First-principles data

crystal & case & theory & remark & result \\
\hline
amorphous Si3N4 with 4.3 NH2 and 4.3 NH per nm² & etch step (*N)3Si(NH2) + HF(g) + HF(g) → (*N)3SiF + HF(g) + NH3(g) (HF replacing NH2, with a second HF as the proton's relay), Si site with initial Si–N bond lengths of 1.73, 1.73, 1.79 and 1.79 Å, cell area 1.16 nm² & r2SCAN+rVV10 & not checked against measurements; a proton is already shared or passed in the adsorbed state; one patch of a glass that a learned potential made; one site of one small amorphous model; the surface is metastable, as it has a lower form & ΔE$_{co}$-ads of the two molecules prior to reaction (negative means binding) -1.90 eV \\
α-cristobalite SiO$_{2}$(101) with mixed OSiMe3/OH termination (2.4 and 2.4 nm⁻², respectively) & etch step (*O)Si(CH3)3 + HF(g) + MeOH(g) → (*O)SiF(CH3)2 + CH3OH(g) + CH4(g) (HF replacing CH3, with MeOH as the proton's relay), cell area 1.63 nm² & HSE06-D3(BJ)//r2SCAN+rVV10 & not checked against measurements & ΔE$_{co}$-ads of the two molecules prior to reaction (negative means binding) -1.24 eV; energy change of reaction, separated reactants to products after desorption -1.66 eV; reaction energy ΔE = E(separated products) − E(separated reactants), best site found -1.88 eV; E(adsorbed products) − E(separated reactants) -2.57 eV \\
dimerized Si$_{0.5}$Ge$_{0.5}$(100)-(2×1) with all dimer atoms singly capped by hydrogen & etch step (*Ge)(*Si)GeF2 + HF(g) + H2O(g) → (*Si)GeF3 + *GeH + H2O(g) (HF breaking the Ge-Ge back bond, with H2O as the proton's relay; once the site has reacted with 1 HF), reacting Ge with initial Ge–F 1.75, 1.77 Å, Ge–Si 2.39 Å and Ge–Ge 2.42 Å, 2.42 Å bond cleaved, 1.22 nm² supercell & RPBE//r2SCAN+rVV10 & not checked against measurements; one random arrangement of the alloy & pre-reaction coadsorption energy of the two molecules (negative values indicate binding) -0.33 eV; ΣE(isolated products) − ΣE(isolated reactants) 0.39 eV; final-state energy relative to the separated reactants (products still adsorbed) 0.36 eV; E$_{des}$ of the gaseous product 0.03 eV \\
hydrogen-terminated germanium (111) with one Ge-H bond per top-layer atom & etch step (*Ge)SiH2(OH) + HF(g) + H2O(g) → *GeH + H2O(g) + SiH2F(OH)(g) (HF breaking the last Si-Ge back bond, with H2O as the proton's relay), in-plane cell area of 1.25 nm² & HSE06-D3(BJ)//r2SCAN+rVV10 with a CCSD(T) cluster correction & not checked against measurements & pre-reaction coadsorption energy of the two molecules (negative values indicate binding) -0.80 eV; ΣE(isolated products) − ΣE(isolated reactants) -1.08 eV; final-state energy relative to the separated reactants (products still adsorbed) -1.52 eV; combined desorption energy of the two volatile products 0.44 eV \\
hydrogen-terminated silicon (110) with one Si-H bond per top-layer atom & etch step (*Si)Si(OH)3 + H2O(g) + H2O(g) → *SiH + H2O(g) + Si(OH)4(g) (H2O breaking the last Si-Si back bond, with a second H2O as the proton's relay; once the site has reacted with 2 H2O), in-plane cell area of 1.25 nm² & rev-vdW-DF2//r2SCAN+rVV10 & not checked against measurements & pre-reaction coadsorption energy of the two molecules (negative values indicate binding) -1.01 eV \\